| crystal | space group | system | functional | remark | result | experiment |
|---|---|---|---|---|---|---|
| hexagonal W₂MoTaS₈ | #187 | - | r2SCAN meta-GGA | - | calculated E_gap 0.0 eV | - |
| MnNbP2 | P-3m1 | at 1.5 GPa | DFT (PBE) | - | electronic DOS in a window of about ±0.2 eV centered on the Fermi energy 0.570 states/eV per atom; ⟨vF⟩ 3.092 10⁵ m/s; DOS spin polarization near EF -10.56 %; largest atomic spin magnetic moment 2.004 μ_B | - |
| hexagonal BeAl | #187 | pressurized to 8 GPa | DFT-LDA | - | electronic DOS in a window of about ±0.2 eV centered on the Fermi energy 0.388 states/eV per atom; ⟨vF⟩ 11.29 10⁵ m/s | - |
| Sr2HfTiO6 | Pmm2 | - | DFT (PBE) | - | length of lattice vector a 4.055 Å; unit-cell edge length b 8.011 Å; lattice parameter c 4.141 Å; density ρ 6.142 g/cc; mean nearest-neighbour distance 2.094 Å | - |
| trigonal In₃GaSe₄ | #156 | -0.5% [0001] uniaxial strain | r2SCAN+D3(BJ) | - | electron band mass 0.11 m_e | - |
| B2 AgBr | - | - | PET-OMAD-S (machine-learned potential) | - | formation enthalpy -0.2 eV atom⁻¹ | AgBr (bromargyrite, Fm-3m): formation enthalpy -100.4 kJ/mol (298 K) |
| orthorhombic Cu₃Ni₃P₄Cl₄ | #44 | - | r2SCAN+rVV10 | doubtful: it includes the strain energy of another functional's geometry | formation enthalpy -0.2 eV atom⁻¹ | - |
| orthorhombic PbTaP₂Cl | #46 | - | PET-OMAD-S (machine-learned potential) | - | formation enthalpy -0.3 eV atom⁻¹ | - |